Computed values

We ran r2SCAN+rVV10 on the reaction GeH4(g) + H* → GeH3* + H2(g) (exchange with a surface group; the molecule's Ge atom gives one of its own H atoms to the leaving group, and takes the surface's) at a surface Sn atom next to Ge on Ge(001)-2x1:H (2.56 nm² cell) (remark: the path's product lies well above the lowest) and found that its bond distance of the new Ge-Sn bond in the product state is 2.85 angstrom and its bond distance of the new Ge-H bond in the product state is 1.59 angstrom.